{"formula": "Al3 Co5 F1 O9", "sg": "Pm", "xc": "r²SCAN", "net magnetization [Bohr magnetons per atom]": 0.17}
{"formula": "Cd2HgS2Se", "sg": "P3m1", "xc": "PET-OMAD-S (machine-learned potential)", "remark": "without LO-TO splitting", "ω_max(Γ) [1/cm]": 284}
{"formula": "Al3 As2 O12 P1", "sg": "C2", "xc": "CHGNet 0.3.0 (machine-learned potential)", "average volume per atom [A^3/atom]": 14.7}
{"formula": "Bi1 K1 O2", "sg": "R-3m", "xc": "PBE+D4", "c13 [GPa]": 40.40, "c33 [GPa]": 106.7, "c44 [GPa]": 34.27, "isotropic Poisson ratio (VRH)": 0.266, "longitudinal wave speed cL in a polycrystal [km s⁻¹]": 4.320, "transverse sound velocity vt of the polycrystalline aggregate [km s⁻¹]": 2.439}
{"formula": "AlBAs2", "sg": "R3m", "case": "+3.6% uniaxial strain along [1-100], other dimensions held", "xc": "GGA-PBE", "average nearest-neighbor distance [angstrom]": 2.211, "shortest bond length from As to its first coordination sphere [angstrom]": 2.096, "d_max from As to its first coordination shell [angstrom]": 2.500}
{"formula": "C5 Si4 Sn1", "sg": "P3m1", "xc": "PBE0@PBE", "theoretical band gap Eg [eV]": 2.12}
{"formula": "Al4TeSeS2", "sg": "P3m1", "case": "P3m1 order with 0% unlike pairs", "xc": "PBE+D3", "remark": "doubtful: it includes the strain energy of another functional's geometry", "E_rel (reference: P3m1 ordering, 25% unlike pairs) [meV atom⁻¹]": 0.427}
{"formula": "As2 Ca1 Mn2", "sg": "P-3m1", "case": "(0001) in-plane biaxial strain of +1%", "xc": "SevenNet-0 (machine-learned potential)", "energy relative to the unstrained structure [meV atom⁻¹]": 0.819, "average in-plane normal stress (+ tensile, − compressive) [GPa]": 0.669}
{"formula": "Au4 In1 P1", "sg": "F-43m", "xc": "MACE-MPA-0 (machine-learned potential)", "remark": "without LO-TO splitting", "ω_max(Γ) [1/cm]": 197}
{"formula": "AlB2-type lutetium diboride", "case": "biaxially strained by -1.5% in the (0001) plane, cell otherwise fixed", "xc": "AM05", "N(E) within ~0.2 eV of EF [states/eV per atom]": 0.300, "average vF [10⁵ m/s]": 6.907}
{"formula": "Cd2PI", "sg": "P3m1", "case": "-0.8% biaxial strain in the (0001) plane", "xc": "HSE", "theoretical band gap Eg [eV]": 0.70}
{"formula": "O6 Sn5", "sg": "P21/c", "case": "-2% [001] uniaxial strain", "xc": "MACE-MPA-0+D3(BJ) (machine-learned potential)", "energy relative to the unstrained structure [meV atom⁻¹]": 1.370, "uniaxial tensile stress (negative in compression) [GPa]": -1.252}